When a vacancy–Ge defect pair (Vac_O–Ge_La) in hexagonal lanthana (charge +1, on the O site with 4 La at 2.37 to 2.45 Å, atom: O with 5 La at 2.41 to 2.77 Å, 3.5 Å from the defect) is calculated with HSE06 ΔSCF on r2SCAN geometries (remark: such values missed their lab check), the core-level O 1s binding-energy shift (relative to the same site in the perfect crystal) is -0.16 eV and the core-level O 1s binding-energy shift (relative to the mean over O's sites in the perfect crystal) is -0.43 eV.